DFT results

formula, space group, case, functional, remark, ⁵¹V nuclear quadrupole coupling constant (NQCC) [MHz]
4H-SiC, "P6₃mc, no. 186", "vanadium on the silicon site adjacent to magnesium on the silicon site, 4H polytype, charge 0, spin 1/2, on the hexagonal site of Si and the quasi-cubic site of Si, about C1 symmetry, nucleus: V with 4 C at 1.82 to 1.94 Å, part of the defect, 4.98 Å from the atom with the most spin", DD-PBE0 on HSE06 geometries, not checked against measurements, 3.37